DFT results

r²SCAN+U+rVV10 predicts that Mn₂(BF₄)F₃ (#5) has a total magnetic moment per atom of 0.00 Bohr magnetons per atom.

r²SCAN+rVV10 predicts that Hf₃Zr₂PtSb₃ (#193) has a total magnetic moment per atom of 0.00 Bohr magnetons per atom.

r2SCAN gives Li2TeO4 (P4122) a total magnetic moment per atom of 0.00 Bohr magnetons per atom.

r2SCAN predicts that Cu₃O₄ (#12) (remark: the magnetic order is undecided) has a total magnetic moment per atom of 0.14 Bohr magnetons per atom.

r²SCAN+D4 predicts that Li4Bi4Cu2S9 (R-3m) has a total magnetic moment per atom of 0.00 Bohr magnetons per atom.

HSE06+D3 gives CuBr (P63/mmc) a total magnetic moment per atom of 0.00 Bohr magnetons per atom.

PBE predicts that PbS (#189) has a total magnetic moment per atom of 0.00 Bohr magnetons per atom.

r²SCAN+U+rVV10 gives Cr2TaO6 (P42/mnm) a total magnetic moment per atom of 0.56 Bohr magnetons per atom.

r²SCAN+U predicts that V₃O₇ (#176) (remark: the magnetic order is undecided) has a total magnetic moment per atom of 0.10 Bohr magnetons per atom.

PBE gives Zr₃Fe₃Ga₂Si (#189) a total magnetic moment per atom of 0.00 Bohr magnetons per atom.

r²SCAN+rVV10 predicts that FeTeI (#59) has a total magnetic moment per atom of 0.00 Bohr magnetons per atom.

PBE gives Co₂Pt₂Zn (#71) a total magnetic moment per atom of 0.00 Bohr magnetons per atom.

r2SCAN gives Na₄Hg₃Ga (#166) a total magnetic moment per atom of 0.00 Bohr magnetons per atom.

r2SCAN predicts that LiCuF₄ (#36) has a total magnetic moment per atom of 0.00 Bohr magnetons per atom.

r2SCAN predicts that Li₄Ba₃As₄ (#71) has a total magnetic moment per atom of 0.00 Bohr magnetons per atom.

r2SCAN gives SrAlSbTe4 (P21/c) a total magnetic moment per atom of 0.00 Bohr magnetons per atom.

PBE gives CeOs₂Ir₂B₄ (#77) a total magnetic moment per atom of 0.03 Bohr magnetons per atom.

PBE predicts that beta-tin Si has a total magnetic moment per atom of 0.00 Bohr magnetons per atom.

r2SCAN gives K₃FeO₂ (#92) a total magnetic moment per atom of 0.00 Bohr magnetons per atom.

PBE gives BaRh4P12 (Im-3) a total magnetic moment per atom of 0.00 Bohr magnetons per atom.

r2SCAN predicts that LaThOF5 (P-6m2) has a total magnetic moment per atom of 0.00 Bohr magnetons per atom.

HSE06 gives K₄MnPd₃F₁₂ (#2) a total magnetic moment per atom of 0.55 Bohr magnetons per atom.

r²SCAN+U+rVV10 gives V₂O₃(OH) (#4) a total magnetic moment per atom of 0.43 Bohr magnetons per atom.

r²SCAN+rVV10 gives Co₂TeS (#59) a total magnetic moment per atom of 0.00 Bohr magnetons per atom.